Ru3Al4 (Cm) / PBEsol / mean first-shell distance at the Ru site 2.706 angstrom
Ru2NbCN2 (Pm, No. 6) / PBEsol / mean first-shell distance at the Ru site 2.088 angstrom
Ru2PtNiSi4 (Pm, No. 6) / PBE / mean first-shell distance at the Ru site 2.562 angstrom
Ru2GeSi (P21) / PBE / mean first-shell distance at the Ru site 2.696 angstrom